DFT results

crystal & symmetry & method & remark & energy of formation [eV/atom] \\
\hline
Zr3C & P6322 & SevenNet-0 (machine-learned potential) & - & -0.49 \\
thortveitite-type indium digermanate & C2/m & MACE-MPA-0 (machine-learned potential) & - & -1.79 \\
BPt3Sc & Pm-3m & DFT (PBE) & - & -0.64 \\
GaVCSn & P3m1 & DFT (PBEsol) & doubtful: it includes the strain energy of another functional's geometry & 0.51 \\